Computed values

r2SCAN+rVV10 on rev-vdW-DF2 geometries predicts that an ordered monolayer of the phosphonic acid C4H11O3P (R-PO(OH)2 → RPO3H* + ½ H2, R = butyl) on bare Co(0001) (4.76 molecules per nm², 1 per cell) (remark: not checked against measurements; uncertain by about 0.2 μB) has a spin moment of the ferromagnetic slab after coating minus that before of 0.3 μB per molecule.